Task: estimate the DFT-HSE06 result for GaAlPdBa (space group R3m).
Answer: wavenumber of the lowest-lying optical phonon at the Brillouin zone centre (negative if imaginary) 62.25 1/cm

Q: What does DFT-HSE06 give for Al5Si (space group Cmmm) (remark: doubtful: it includes the strain energy of another functional's geometry)?
A: The ΔE_f is 0.10 eV per atom.

Task: estimate the DFT-PBEsol result for Sn2Pb2MgSe5 (space group R3m) (fixed MgCd2Sn2Se5 cell) (remark: without LO-TO splitting).
Answer: highest Γ-point phonon frequency 253 1/cm

Q: What does HSE06+D3 give for Zr3HfBr8 (space group R3m)?
A: The density ρ is 6.058 g cm⁻³, the mean nearest-neighbour distance is 2.707 Å, the unit-cell parameter a is 7.004 Å, the unit-cell parameter c is 21.12 Å and the average distance from the Br site to its 3 nearest neighbors is 2.717 Å.

Task: estimate the DFT-r2SCAN result for AlGaPdNi (space group F-43m).
Answer: density ρ 8.270 g cm⁻³, mean nearest-neighbour distance 2.575 Å, unit-cell parameter a 5.946 Å and average distance from the Pd site to its 8 nearest neighbors 2.575 Å

Task: estimate the DFT-HSE06 result for Pb2Sn2HgS5 (space group Cm) (+1.5% biaxial strain in the (010) plane).
Answer: first-shell S bond distance (max.) 3.266 Å and out-of-plane strain normal to (010) -0.865 %

Q: What does DFT-r2SCAN give for ZnCd2BeS4 (space group R3m) (-2.4% uniaxial deformation along [11-20]) (remark: without LO-TO splitting)?
A: The highest Γ-point phonon frequency is 610 1/cm.

Q: What does MACE-MPA-0 (machine-learned potential) give for CuAsS (space group P-3m1) ((10-10)-plane biaxial strain: -0.8%)?
A: The energy difference ΔE with respect to the unstrained lattice is 0.871 meV/atom and the direction-averaged in-plane stress σ_ip (positive for tension) is -0.880 GPa.